Computed values

crystal & symmetry & system & functional & remark & surface formation energy [J m-2] \\
\hline
(20-1)-oriented Sb$_3$AsTe$_6$ surface & Cm & - & r2SCAN+D4 & - & 0.29 \\
(150)-oriented Au$_2$Ga surface & Cmc2$_1$ & - & r2SCAN & - & 0.69 \\
(011)-oriented Na$_2$NiCrF$_7$ surface & Imma & - & r2SCAN & - & 0.62 \\
(0001)-oriented Sr$_3$Pb$_2$Bi$_2$Te$_2$S$_6$ surface & P-3m1 & - & r2SCAN+rVV10 & - & 0.15 \\
(201)-oriented Fe$_8$Co$_2$Si surface & C2/m & - & r2SCAN & - & 2.58 \\
(001)-oriented Cu$_2$ZnSiTeS$_3$ surface & Cm & - & r2SCAN & - & 0.42 \\
(001)-oriented Ag$_{16}$Cu$_8$TcP$_7$Se$_{32}$ surface & P1 & - & r2SCAN & may be polar & 0.53 \\
(100)-oriented ZnBeTe$_2$ surface & P-4m2 & - & r2SCAN+rVV10 & - & 0.50 \\
(101)-oriented φ-AgIn$_2$ surface & - & - & r2SCAN & - & 0.57 \\
GdAlSi & I41md & (110) surface & r2SCAN & - & 1.18 \\
(010)-oriented Ho$_5$Os$_2$Te$_2$ surface & Cmcm & - & r2SCAN & - & 0.54 \\
(102)-oriented Ir$_5$Pt surface & P4/mmm & - & r2SCAN & - & 2.58 \\
(100)-oriented monoclinic V$_2$O$_3$ surface & - & - & r2SCAN+U & - & 1.33 \\
alacranite (As$_8$S$_9$) & - & (111) slab & r2SCAN+rVV10 & - & 0.17 \\
(010)-oriented FeCo$_4$Ni$_8$ surface & C2/m & - & r2SCAN & - & 2.52 \\
MnRu3 & P63/mmc & (10-13) surface & r2SCAN & - & 2.72 \\
GdPd2Al3 & P6/mmm & (11-20) surface & r2SCAN & - & 1.56 \\
TaNb5C4 & C2/m & (11-1) surface & r2SCAN & - & 2.63 \\
ZnGaAlSe4 & I-4 & (100) surface & r2SCAN & - & 0.51 \\
(010)-oriented Ca$_2$Ga$_3$ surface & Cmcm & - & r2SCAN & - & 0.53 \\
(211)-oriented In$_{32}$BP$_{31}$ surface & P-43m & - & r2SCAN & - & 0.86 \\
(101)-oriented CsNa$_3$Li$_{12}$Ge$_4$O$_{16}$ surface & I4/m & - & r2SCAN & - & 0.75 \\
(01-12)-oriented Th2Zn17-type Y$_2$Co$_{17}$ surface & - & - & r2SCAN & - & 2.22 \\
(0001)-oriented Y$_{18}$AgCu$_5$Si$_6$S$_{42}$ surface & R3 & - & r2SCAN & may be polar & 0.87 \\